tetragonal Ga₄GeSb₂Se(102) surface (I-42m) was studied in r2SCAN+rVV10, where its surface energy equals 0.70 J/m^2. Within r2SCAN, trigonal iron titanium sulfide FeTi₃S₆(2-1-14) surface (P-31c) is found to have a surface energy of 0.56 J/m^2. Within r2SCAN, the (310) surface of CaCrO4 (I41/amd) (no spin) is found to have a surface energy of 0.47 J/m^2. Within r2SCAN, the (100) surface of Fe8Ir (I4/mmm) is found to have a surface energy of 2.46 J/m^2. orthorhombic Rb₄PbP₂Se₈(101) surface (Ibam) was studied in r2SCAN+rVV10, where its surface energy equals 0.29 J/m^2. Within r2SCAN, the (110) surface of Zn2SiTe4 (I-4) is found to have a surface energy of 0.54 J/m^2. The (100) surface of B20 MnSi (P213) was studied in r2SCAN+rVV10, where its surface energy equals 2.15 J/m^2. monoclinic Pr-Rh-Cu compound Pr₂Rh₂Cu(021) surface (C2/c) was studied in r2SCAN, where its surface energy equals 1.16 J/m^2.